Formula	Space group	Functional	Result
Cu2CrO5	C2/c	r²SCAN+U	maximum altermagnetic splitting ΔE_max 0.33 eV; average AM spin splitting 0.078 eV
orthorhombic MnGeN2	-	r2SCAN	maximum altermagnetic splitting ΔE_max 0.13 eV; average AM spin splitting 0.022 eV; energy of the lowest non-altermagnetic order relative to the lowest altermagnetic order 224.1 meV per magnetic atom
CsMo2I2Br5	I4_1/amd	r²SCAN+U+rVV10	maximum altermagnetic splitting ΔE_max 0.25 eV; average AM spin splitting 0.062 eV; energy of the lowest non-altermagnetic order relative to the lowest altermagnetic order 4.4 meV per magnetic atom
NaMn2SbSe	I4mm	r2SCAN	maximum altermagnetic splitting ΔE_max 0.57 eV; average AM spin splitting 0.225 eV; energy of the lowest non-altermagnetic order relative to the lowest altermagnetic order 3.7 meV per magnetic atom
AuCrSe2	P6_3/mmc	r2SCAN	maximum altermagnetic splitting ΔE_max 0.06 eV; energy of the lowest non-altermagnetic order relative to the lowest altermagnetic order 2.9 meV per magnetic atom
FeAsO4	I41md	r²SCAN+rVV10	maximum altermagnetic splitting ΔE_max 0.92 eV; average AM spin splitting 0.233 eV; energy of the lowest non-altermagnetic order relative to the lowest altermagnetic order 15.5 meV per magnetic atom
KMn2NS	I4mm	r²SCAN+rVV10	maximum altermagnetic splitting ΔE_max 1.71 eV; average AM spin splitting 0.586 eV; energy of the lowest non-altermagnetic order relative to the lowest altermagnetic order 2.9 meV per magnetic atom
CuMn2InTe4	I-42m	r2SCAN	maximum altermagnetic splitting ΔE_max 0.20 eV; energy of the lowest non-altermagnetic order relative to the lowest altermagnetic order 5.0 meV per magnetic atom
FeCrO(PO4)	C2/c	r²SCAN+U	maximum altermagnetic splitting ΔE_max 0.61 eV; average AM spin splitting 0.088 eV; energy of the lowest non-altermagnetic order relative to the lowest altermagnetic order 15.3 meV per magnetic atom
AgF2	Cmce	r²SCAN+rVV10	maximum altermagnetic splitting ΔE_max 0.18 eV; average AM spin splitting 0.041 eV; energy of the lowest non-altermagnetic order relative to the lowest altermagnetic order 0.0 meV per magnetic atom
Fe2SiSe4	I-42m	r2SCAN	maximum altermagnetic splitting ΔE_max 0.47 eV; average AM spin splitting 0.185 eV; energy of the lowest non-altermagnetic order relative to the lowest altermagnetic order 3.0 meV per magnetic atom
rutile-type PdF2	P42/mnm	r2SCAN	maximum altermagnetic splitting ΔE_max 0.32 eV; average AM spin splitting 0.067 eV; energy of the lowest non-altermagnetic order relative to the lowest altermagnetic order 13.1 meV per magnetic atom